| Formula | Case | Method | Remark | Result |
|---|---|---|---|---|
| clean RuAl(110) surface | Ru atom (bonded to 7 C, and to 2 Al and Ru of the surface) of intact adsorbed (2,4-dimethylpentadienyl)(ethylcyclopentadienyl)ruthenium, adsorbate coverage of 1.00 per nm² | r2SCAN on r2SCAN+rVV10 geometries | partly dissociated, with a bond stretched by over 18% | net Bader charge of the ruthenium atom in the ground state -0.05 e; Bader atomic charge q(Ru) in the core-hole final state, hole charge counted -0.28 e; adsorbate Bader electron gain in the core-hole state (overstates charge transfer) 1.00 |
| Ru(0001) surface with a monolayer of hydrogen adsorbed at fcc hollow sites | surface Ru atom (bonded to 2 H and 9 Ru, and to Si of the adsorbate; level with the adsorbate-free surface's top heavy atom; one of 2 alike) beside intact adsorbed SiH2, adsorbate coverage of 0.99 per nm² | r2SCAN on r2SCAN+rVV10 geometries | a bond of the surface opens | net Bader charge of the ruthenium atom in the ground state -0.17 e; Bader atomic charge q(Ru) in the core-hole final state, hole charge counted -0.46 e; difference between the highest and lowest initial-state Ru 3d5/2 shifts of like atoms 0.06 eV |